Task: estimate the ωB97M-V//ωB97X-D3(BJ) result for gaseous PtF2⁺ (quartet, cation of: platinum difluoride) (remark: the doublet is spin-contaminated, so the true gap may differ much).
Answer: ΔE_elec (doublet − quartet) 0.36 eV

Task: estimate the a collision-limit estimate on CCSD(T)//PBE0-D3(BJ) result for the gas-phase reaction InMe2(CF3) → InMe2 + CF3 (remark: not checked against measurements).
Answer: log10 of the upper limit to the high-pressure-limit rate constant (s⁻¹) at 200 °C -12.2, log10 of the upper limit to the high-pressure-limit rate constant (s⁻¹) at 300 °C -7.0 and log10 of the upper limit to the high-pressure-limit rate constant (s⁻¹) at 400 °C -3.3

Q: What does DFT (r2SCAN) give for Cr at the Co position (Cr(Co)) in cubic cobalt disilicide (Fm-3m, No. 225) (remark: not checked against measurements; it's magnetic in only some functionals)?
A: The ΔEf relative to the most stable Cr site (Co-rich limit set by E_f = 0 for a native defect) is 2.38 eV, the ΔEf relative to the most stable Cr site (Si-rich limit set by E_f = 0 for a native defect) is 1.44 eV and the E_f − E_f,min for Cr sites at mid-range chemical potentials is 1.91 eV.

Q: What does DFT-PBEsol give for the band of the bend of SiH bonded to three Si (2 modes per cell) at the reacting site after the step Si2H6(g) → Si2H5* + H* (at neighbouring atoms of two dimers in one row (bare Si and bare Ge)) on silicon (001) (clean, 2x1 reconstruction) (2.4 nm² surface cell) (remark: the product may have lower forms)?
A: The intensity-weighted average harmonic wavenumber is 587 cm^-1.

Q: What does DFT (r2SCAN) give for B at the Ga position next to interstitial N (B(Ga)–N(i)) in gallium mononitride (lowest-energy structure taken separately for each charge) (remark: not checked against measurements)?
A: The minimum principal component of the elastic dipole tensor, charge state -1, Fermi level at the valence band maximum (positive for expansion) is -8.1 eV, the intermediate principal value of the elastic dipole tensor (positive = expansive) for charge state -1, Fermi level at the VBM is -7.8 eV and the maximum eigenvalue of the elastic dipole tensor Pij for q = -1 and EF = E_VBM (positive = expansive) is 12.5 eV.

Q: What does DFT-PBEsol give for ZrO2:Gd,Ta (6.25 and 6.25 cat%, respectively) in the monoclinic P21/c phase (zero pressure, one Zr28Gd2Ta2O64 SQS) (remark: not checked against measurements)?
A: The shortest axis of the pseudocubic unit cell is 5.139 angstrom, the pseudocubic lattice parameter bpc, with apc ≤ bpc ≤ cpc is 5.223 angstrom and the largest of the three pseudocubic cell lengths is 5.303 angstrom.

Q: What does rev-vdW-DF2 give for a 4-atom Ir cluster on single-layer hexagonal BN (putative global minimum, unreacted with the surface) (remark: the same calculation in r2SCAN+rVV10 missed its lab check)?
A: The Eb/n relative to isolated adatoms (positive = attractive) is 3.14 eV, the energy required to detach a single atom from the cluster onto the bare surface as an isolated adatom is 4.71 eV, the excess energy per atom relative to the bulk metal is 3.56 eV, the average energy per atom needed to remove all atoms of the cluster from the surface to vacuum as free atoms is 4.15 eV and the energy required to break up into separate 2- and 2-atom clusters on the surface is 4.74 eV.

Task: estimate the ωB97M-V//ωB97X-D3(BJ) result for gaseous iBu (name: isobutyl radical).
Answer: C 2p contribution to the orbital occupied by the extra electron at the optimized anion geometry 81 %, C 2s contribution to the orbital occupied by the extra electron at the optimized anion geometry 8 %, H 1s contribution to the orbital occupied by the extra electron at the optimized anion geometry 7 %, fraction of the excess-electron orbital not spanned by the occupied free-atom shells at the anion equilibrium geometry 4 % and root-mean-square (RMS) radius of the orbital occupied by the extra electron in the geometry-optimized anion 1.7 angstrom

Task: estimate the transition-state theory on ωB97M-V//r²SCAN+rVV10 result for the reaction [C4H10O3Si]H* + Ru(EtCp)2 → [C4H10O3Si]Ru(EtCp)* + EtCpH (Ru(EtCp)2 = bis(ethylcyclopentadienyl)ruthenium) at a full inhibitor layer of butyltrihydroxysilane (bound by Si(nBu)(OH)3 → SiC4H11O3* + H*; 2.8 per nm²), less one molecule per cell, on methylated amorphous SiO2 (a model of SiOCH), with 2.8 Si-CH3 and 1.4 OH per nm² (1.45 nm² cell, gas at 10 Pa) (remark: not checked against measurements; an unconfirmed saddle; one patch of a glass that a learned potential made; the separated products may be too high; the slab may have a lower form; with estimated vibrations).
Answer: log₁₀ of the net reaction rate per surface site (s⁻¹) at 150 °C, side reactions ignored -15.3, log₁₀ of the net reaction rate per surface site (s⁻¹) at 250 °C, side reactions ignored -11.6 and log₁₀ of the net reaction rate per surface site (s⁻¹) at 350 °C, side reactions ignored -9.6

Task: estimate the optB88-vdW//r²SCAN+rVV10 result for the reaction AlMe2(OiPr) → C5H12AlO* + H* (by C-H scission; AlMe2(OiPr) = isopropoxodimethylaluminium) on Co (0001), bare (surface cell area 0.84 nm²) (remark: not checked against measurements).
Answer: ΔE, separated reactants → adsorbed products, annealed surface -2.18 eV

Task: estimate the hybrid DFT (HSE06) result for divacancy formed by removing one W atom and an adjacent Se atom from a freestanding 2H-WSe2 monolayer (remark: such values missed their lab check).
Answer: (0/−1) acceptor level above the valence band 1.05 eV, (0/−1) acceptor level below the conduction band 1.03 eV and (0/-1) transition level referenced to vacuum -4.43 eV

Task: estimate the rev-vdW-DF2 result for the reaction CH2* → CH* + H* on Ir(111) (remark: the saddle is mainly another motion than the bond's breaking).
Answer: d(C–H) at the transition state for the bond being cleaved 1.13 angstrom, magnitude of the imaginary frequency at the transition state in the rigid-slab approximation 163 cm^-1, Bader charge on the adsorbate in the transition state (net) -0.23 e and ZPE correction to Ea,fwd -0.04 eV

Q: What does harmonic transition-state theory on RPBE//rev-vdW-DF2 give for the elementary step CHC* → CH* + C* on NiSi(111) with mixed Ni/Si termination (remark: the surface itself rearranges; the saddle has no imaginary mode on a rigid slab; the barrier may be too low, as DFT didn't follow the whole path)?
A: The log₁₀(k_−1/s⁻¹), reverse step, per site with θ = 1 for each reacting adsorbate, T = 300 °C is -1.4.

Q: What does DD-PBE0 give for an O vacancy filled by one H in amorphous In-Ga-Zn oxide, In:Ga:Zn atomic ratio 1:3:6 (site-averaged) (remark: a learned potential made the glass; not checked against measurements; some of its traps are shallow in r2SCAN, and may ionise in a larger cell)?
A: The (+1/−1) transition level below the conduction band is -0.05 eV and the Ec − E(+1/-1), both charge states taken after any downhill hop is -0.11 eV.

Task: estimate the scalar-relativistic LDA result for a pair of neutral Xe atoms in vacuum (zero of energy at infinitely separated atoms, lowest electronic state obtained) (remark: the same calculation in r2SCAN missed its lab check on noble gases' repulsion below 80 eV).
Answer: potential energy of interaction with the atoms 0.35 Å apart 10330.3 eV, potential energy of interaction with the atoms 0.4 Å apart 7205.7 eV, potential energy of interaction with the atoms 0.45 Å apart 5166.0 eV, potential energy of interaction with the atoms 0.5 Å apart 3796.2 eV, potential energy of interaction with the atoms 0.6 Å apart 2099.6 eV and potential energy of interaction with the atoms 0.7 Å apart 1270.4 eV

Q: What does transition-state theory on RPBE//r²SCAN+rVV10 give for the reaction SiH4(g) → SiH3* + H* (dissociative adsorption; SiH3 goes to the P atom and H to the In atom) at two top atoms that surface each other across a trough (bare In and bare P) on clean InP(110) surface (cell area 1.47 nm²) (remark: r2SCAN+rVV10 missed its lab check on barriers)?
A: The decadic logarithm of the rate of passage over the barrier (s⁻¹ per empty site) starting from gas at 1 Torr and 400 °C is -4.2, the decadic logarithm of the rate of passage over the barrier (s⁻¹ per empty site) starting from gas at 1 Torr and 550 °C is -3.0 and the decadic logarithm of the rate of passage over the barrier (s⁻¹ per empty site) starting from gas at 1 Torr and 700 °C is -2.1.

Q: What does r²SCAN with HSE06 band edges give for interstitial Ag (Ag(i)) in cubic diamond (carbon) (optimal growth conditions for doping, Ag at 0 eV on a chemical-potential scale where the pure element is 0) (remark: a lower state may be missing; not converged with the cell's size; an unsure finite-size correction; not checked against measurements)?
A: The E_form at the VBM (q = +2) is 23.27 eV.

Task: estimate the rev-vdW-DF2 with HSE06 band edges result for Ge on Se's site in 2H-MoSe2 (P63/mmc) (with the pure elements as reservoirs) (remark: not checked against measurements).
Answer: formation energy with the Fermi level at midgap 2.44 eV and favoured charge state with the Fermi energy at the middle of the band gap -1 e

Q: What does DFT-PBEsol give for a vacancy on an N site in a TiN(001)/a-SiO2/TiN(001) stack enriched by 1.7 O atoms per square nanometre (6-fold Ti-coordinated site in the electrode, 4.2 Å from interface 1, 8.6×10¹³ cm⁻²) (remark: one site in one model; not checked against measurements)?
A: The defect formation energy at the electrode Fermi level, referenced to N2 molecules is 2.98 eV.

Q: What does transition-state theory on ωB97M-V//PBE0-D3(BJ) give for the gas-phase reaction Ga(NEt2)3 + NH3 → Ga(NH2)(NEt2)2 + HNEt2 (remark: not checked against measurements; the saddle lies below the separated products; the reactants first form a complex; the barrier from the reactants' complex may be much higher)?
A: The lg(k′/s⁻¹) at 200 °C and 100 Pa coreactant partial pressure, pseudo-first-order is 1.7, the lg(k′/s⁻¹) at 300 °C and 100 Pa coreactant partial pressure, pseudo-first-order is 1.7 and the lg(k′/s⁻¹) at 400 °C and 100 Pa coreactant partial pressure, pseudo-first-order is 1.8.

Task: estimate the optB88-vdW//rev-vdW-DF2 result for Mo(CH2CHCH2)Cp(CO)2 adsorbed on Mo(110) precovered with 2.9 CH2CHCH2 per nm² (supercell area of 1.75 nm²) (remark: the same calculation in rev-vdW-DF2 missed its lab check on clean surfaces; the layer rearranges into a higher form than its reference, and a lower one may exist; an adsorbed state may be short-lived; the search may have missed a lower arrangement of the layer).
Answer: adsorbate binding energy (negative = attractive) -2.46 eV

Task: estimate the ωB97M-V//ωB97X-D3(BJ) result for gaseous hmds (name: bis(trimethylsilyl)aminyl radical).
Answer: energy change of the cation on relaxation from the neutral geometry (with rearrangement) -3.22 eV and anion energy change on optimisation from the neutral molecule's geometry -0.54 eV

Q: What does rev-vdW-DF2//r²SCAN+rVV10 give for the reaction [C4H8S]H* + RuO4 → [C4H8S]ORuO2(OH)* at a full inhibitor layer of butanethiol (bound by BuSH → C4H9S* + ½ H2; 6.1 per nm²) on Cu (111), bare (surface cell area 1.48 nm²) (remark: not checked against measurements)?
A: The adsorbed-product state energy with respect to the isolated reactants is -0.93 eV.

Task: estimate the r²SCAN+rVV10 result for wurtzite-type AlN with lanthanum on 16.7% of the cation sites, segregated to every second (0001) plane (variable-cell relaxation to zero stress, Al40La8N48 supercell).
Answer: density (ρ) 4.163 g/cm³, effective polar phonon wavenumber perpendicular to c 517 cm^-1 and effective polar-mode frequency along the c-axis 517 cm^-1

Task: estimate the DFT (LDA) result for AlN (wurtzite), Zn content 12.5% and Mo content 4.17% of cation sites (zero pressure, one Al40Zn6Mo2N48 SQS) (remark: the same calculation in r2SCAN+rVV10 missed its lab check; the gap is narrow, which makes responses unsure).
Answer: kt² 8.4 %

Q: What does r²SCAN+rVV10//rev-vdW-DF2 give for the reaction NbH2(Cp)* → NbH(Cp)* + H* on Si-terminated NbSi2(10-12) (remark: this method puts whole depositions too far uphill; the surface itself rearranges)?
A: The ΔE_rxn (species adsorbed separately) is -0.32 eV.

Q: What does ωB97M(2)//PBE0-D3(BJ) give for the gas-phase reaction SiH2Br2 + HF → SiHFBr2 + H2?
A: The enthalpy of reaction at 298 K is -124.5 kJ/mol.

Q: What does transition-state theory with Eckart tunneling on ωB97M-V//ωB97X-D3(BJ) give for the gas-phase formation of CH3Si(CH3)2SiH3 and SiH3CH3 from Si(CH3)4 and Si2H6 by silylation (remark: not checked against measurements)?
A: The log10 per-collision reaction probability (HPL, 100 °C) is -54.0, the log10 per-collision reaction probability (HPL, 200 °C) is -43.8, the log10 per-collision reaction probability (HPL, 300 °C) is -37.1 and the log10 per-collision reaction probability (HPL, 400 °C) is -32.3.

Q: What does DD-RSH-CAM give for Hf on Mo's site in 3R-MoS2 (R3m) (remark: a further charge may be stable)?
A: The most positive stable charge is 0.00 e and the minimum stable charge state is -2 e.

Q: What does PBEsol ΔSCF on r²SCAN+rVV10 geometries give for an O atom (bonded to C) of intact adsorbed CO on amorphous InGaZnO4 surface with OH at an areal density of 6.9 nm⁻² (areal coverage of 0.86 per square nanometer) (remark: its lab check passed, but had no case like this; one small patch, and a learned potential made the glass; the surface is metastable, as it has a lower form; at best metastable, as a reacted form is lower; a bond of the surface opens)?
A: The O 1s core ionization energy (relative to the vacuum level of the surface with no adsorbate, calibrated using one experimental peak) is 536.34 eV and the O 1s chemical shift referenced to the substrate's own O 1s line is 1.70 eV.

Q: What does r²SCAN+rVV10 give for antipolar orthorhombic (Pbca) HfO2 with uncompensated vacancies on 1.56% of the O sites (clamped to the polar phase's (001) plane at +2% biaxial strain, in its own lowest orientation, Hf32O63 cell)?
A: The Bader charge of Hf (average) is 2.69 e and the Bader charge of O (average) is -1.37 e.

Task: estimate the optB88-vdW//rev-vdW-DF2 result for AlF adlayer on the Al/Rh-terminated RhAl(110) surface (supercell area of 1.01 nm²) (remark: not checked against measurements).
Answer: integral adsorption energy per adsorbate at 1.0 nm⁻² (negative if bound) -2.82 eV, integral adsorption energy per adsorbate at 4.0 nm⁻² (negative if bound) -2.83 eV, integral adsorption energy per adsorbate at 5.9 nm⁻² (negative if bound) -2.81 eV, integral adsorption energy per adsorbate at 7.9 nm⁻² (negative if bound) -2.77 eV, integral adsorption energy per adsorbate at 9.9 nm⁻² (negative if bound) -2.63 eV and integral adsorption energy per adsorbate at 10.9 nm⁻² (negative if bound) -2.50 eV